Q: What does r2SCAN+rVV10 give for the reaction Mo(CO)6 → Mo(CO)5* + CO on α-cristobalite SiO2(101) with 4.9 Cl per nm² (1.63 nm² cell) (remark: not checked against measurements)?
A: The energy of the adsorbed products relative to the separated reactants is 0.81 eV, the ΔEr for non-interacting reactants going to non-interacting products is 1.00 eV and the desorption energy E_des of the gas-phase product is 0.18 eV.

Task: estimate the r2SCAN+rVV10//rev-vdW-DF2 result for the dissociation of adsorbed RuCl(CO) into adsorbed Ru(CO) and Cl on Ru(0001) (remark: this method puts whole depositions too far uphill).
Answer: ΔrE for separately adsorbed species 0.11 eV